DFT results

1. Co2PtNiSi2 (space group P-4m2): HSE06 electronic density of states near the Fermi level (within about 0.4 eV) 0.348 states/eV per atom
2. TaNbCo4Al6 (space group I4/mmm), +1% biaxial strain in the (100) plane: optB86b-vdW electronic density of states near the Fermi level (within about 0.4 eV) 0.539 states/eV per atom, E(ε) − E(0) 2.254 meV atom⁻¹, average in-plane stress (tensile positive) 2.800 GPa
3. BaAl3Si (space group I4mm): TM electronic density of states near the Fermi level (within about 0.4 eV) 0.381 states/eV per atom
4. B6N5As (space group Pmm2): LDA electronic density of states near the Fermi level (within about 0.4 eV) 0.030 states/eV per atom
5. Au3In (space group Pm-3m): r2SCAN electronic density of states near the Fermi level (within about 0.4 eV) 0.309 states/eV per atom, Γ-point frequency of the computational cell's topmost phonon branch 139.0 cm^-1
6. Ca3AgIn2 (space group P4/mmm): r2SCAN electronic density of states near the Fermi level (within about 0.4 eV) 0.501 states/eV per atom
7. NiPd3Ag (space group C2/c): BLYP electronic density of states near the Fermi level (within about 0.4 eV) 1.289 states/eV per atom, near-EF spin polarization -41.87 %, largest on-site spin moment 0.814 μ_B
8. V4Se3S5 (space group Cm): rev-vdW-DF2 electronic density of states near the Fermi level (within about 0.4 eV) 0.635 states/eV per atom, near-EF spin polarization 15.36 %, largest on-site spin moment 0.889 μ_B
9. Co2Al2Si (space group C2/m): LDA electronic density of states near the Fermi level (within about 0.4 eV) 0.578 states/eV per atom
10. Cu3Au-type TiPt3: PBEsol electronic density of states near the Fermi level (within about 0.4 eV) 0.741 states/eV per atom
11. HfSi2GeS8 (space group Cmm2): PBEsol electronic density of states near the Fermi level (within about 0.4 eV) 0.235 states/eV per atom
12. CoRh3Sn8 (space group P422): HSE06 electronic density of states near the Fermi level (within about 0.4 eV) 0.308 states/eV per atom